{"formula": "orthorhombic lead zirconate", "sg": "No. 46", "xc": "r2SCAN meta-GGA", "energy of formation [eV/atom]": -2.71}